Within DFT (PBEsol), orthorhombic CoNiSi2 [Pmn2_1] (using the PtNiSi2 cell parameters) is found to have a D(E) averaged from about 0.2 eV below to about 0.2 eV above EF of 0.388 states/eV per atom. Within MACE-MPA-0 (machine-learned potential), trigonal AuAlTe2 [P-3m1] (remark: without LO-TO splitting) is found to have a maximum zone-center phonon frequency (no LO-TO splitting) of 195 cm⁻¹. Within DFT (PBEsol), tetragonal Ba2CuMoSe6 [I4/m] is found to have a net magnetic moment μ of 0.13 μB/atom. rhombohedral Co2Ni2Cu [R3m] ((0001) biaxial strain, ε = -0.75%) was studied in DFT (LDA) (remark: doubtful), where its mean in-plane stress (negative in compression) equals -4.123 GPa. In2SeS [P3m1] (P3m1 order with 33% unlike pairs) was studied in PBE+D3(BJ), where its heat of formation equals -0.53 eV per atom. Within optB88-vdW, Ni3HgC [Pm-3m] (remark: doubtful: it includes the strain energy of another functional's geometry) is found to have a heat of formation of 0.01 eV per atom. orthorhombic SrPbTiSnO6 [Pmm2] was studied in DFT (LDA), where its harmonic mean of the directional hole effective masses equals 0.620 m_0. Within DFT (PBEsol), rhombohedral Ga4Al3N7 [R3m] is found to have a CBM effective mass of 0.22 m_0. Within WC, trigonal Sc5GaN6 [P-3m1] is found to have a calculated band-gap energy of 0.19 eV. monoclinic Sb2S3 [C2/m] (-4.5% [100] uniaxial strain) was studied in revPBE+D3(BJ) (remark: doubtful: the k-points may have missed a band edge, or a crossing of bands), where its harmonic mean of the directional hole effective masses equals 0.498 m_0. tetragonal Sr2HfSnO6 [I4/m] was studied in DFT (PBE) (remark: doubtful), where its harmonic mean of the directional hole effective masses equals 2.099 m_0. Within vdW-DF, cubic MoHg6 [Fm-3m] (remark: doubtful: it includes the strain energy of another functional's geometry) is found to have a heat of formation of 0.30 eV per atom. trigonal MgGe2PbO5 [P3m1] (pressure: 2 GPa) was studied in rVV10, where its volumetric strain equals -4.917 %. Within DFT (PBE), trigonal InAlBi2 [P3m1] (using the InAlSb2 cell parameters) is found to have a calculated band-gap energy of 0.00 eV. Within DFT (PBEsol), rhombohedral LaTi2BiO6 [R32] (+1.6% biaxial (0001) strain at constant perpendicular cell length) is found to have a D(E) averaged from about 0.2 eV below to about 0.2 eV above EF of 0.396 states/eV per atom, a strain energy of 7.671 meV per atom and a mean in-plane stress (negative in compression) of 6.697 GPa. Within PET-OMat-S (machine-learned potential), monoclinic TiNb4CN4 [C2/m] ([100] axis strained by +3%, remaining dimensions unchanged) is found to have a strain energy of 12.31 meV per atom and a uniaxial stress σ (positive in tension) of 11.76 GPa. Within DFT (LDA), wurtzite GaAs is found to have a bulk modulus B0 of 74 GPa. Experimentally, GaAs (cubic, F-43m) has a bulk modulus of 75 GPa. Within DFT (PBEsol), wurtzite MgO (using the ZnO cell parameters) is found to have a harmonic mean of the directional hole effective masses of 1.040 m_0, a Voigt–Reuss–Hill shear modulus of 49.01 GPa, a Hill-averaged Young's modulus of 130.0 GPa, a C11 of 198.9 GPa and a C12 of 102.4 GPa. Measurements on unstrained MgO (periclase, Fm-3m) find a shear modulus of 129.4 GPa. Measurements on unstrained MgO (phase not stated) find a Young's modulus of 310 GPa (single crystal, 298 K, whisker, along whisker axis). Within DFT (r2SCAN), trigonal CdHgZnS3 [P3m1] (-3.6% biaxial (0001) strain at constant perpendicular cell length) is found to have a calculated band-gap energy of 0.87 eV. W2MoCrC4 [Pmm2] (-1.5% biaxial strain in the (001) plane) was studied in DFT (PBEsol), where its mean atomic volume equals 9.6 Å^3/atom. Within PET-MAD-S 1.6+D3(BJ) (machine-learned potential), cubic HfOS [P2_13] (+1.5% biaxial (001) strain at constant perpendicular cell length) is found to have a strain energy of 7.530 meV per atom and a mean in-plane stress (negative in compression) of 5.142 GPa. monoclinic SrTaNO2 [C2/m] was studied in DFT (PBEsol), where its θD from elastic constants equals 522.9 K. Within DFT (PBE), an ultrathin sheet of Cu2Sb2Se5 (isotropic in-plane strain of -2%) is found to have a D(E) averaged from about 0.2 eV below to about 0.2 eV above EF of 0.592 states/eV per atom, a strain energy of 5.926 meV per atom and a mean in-plane 2D stress (positive = tensile) of -3.181 N/m. orthorhombic Ga3PAs2 [Imm2] was studied in DFT (PBEsol), where its lattice parameter along the a axis equals 3.948 Å, its lattice parameter b equals 11.85 Å, its lattice constant c equals 5.584 Å, its crystallographic density Dx equals 4.960 g cm⁻³ and its mean NN distance equals 2.388 Å. orthorhombic Zr2Ti2NbN5 [Immm] (+3% biaxial (100) strain at constant perpendicular cell length) was studied in vdW-DF-cx, where its D(E) averaged from about 0.2 eV below to about 0.2 eV above EF equals 0.414 states/eV per atom, its strain energy equals 37.46 meV per atom and its mean in-plane stress (negative in compression) equals 17.38 GPa. GeSiO4 [P21] was studied in PET-OMat-S (machine-learned potential) (remark: without LO-TO splitting), where its maximum zone-center phonon frequency (no LO-TO splitting) equals 1135 cm⁻¹. Within DFT (r2SCAN), Ni2B [I4/mcm] is found to have a D(E) averaged from about 0.2 eV below to about 0.2 eV above EF of 0.557 states/eV per atom. Ga3P2As [P3m1] (+0.75% uniaxial strain along [0001]) was studied in PET-OMat-S (machine-learned potential) (remark: without LO-TO splitting), where its maximum zone-center phonon frequency (no LO-TO splitting) equals 350 cm⁻¹. Within r²SCAN+rVV10, an ultrathin sheet of Ge2SeTe (isotropic in-plane strain of +2%) is found to have a harmonic mean of the directional hole effective masses of 0.220 m_0, a strain energy of 5.738 meV per atom and a mean in-plane 2D stress (positive = tensile) of 2.142 N/m. rhombohedral GeHf2N4 [R3m] was studied in SevenNet-0 (machine-learned potential), where its C44 equals 30.60 GPa, its νH equals 0.405, its vL (polycrystal) equals 5.171 km s⁻¹, its polycrystalline shear wave velocity equals 2.063 km s⁻¹ and its θD from elastic constants equals 300.9 K. tetradymite-type Bi2SeTe2 was studied in DFT (LDA) (remark: doubtful: it includes the strain energy of another functional's geometry), where its ΔE (vs. Cm phase) equals -110.7 meV per atom. tetragonal Ta2MnFe [P4/mmm] was studied in PET-OMat-S (machine-learned potential), where its lowest zone-center optical phonon frequency (negative if imaginary) equals 93.06 cm⁻¹.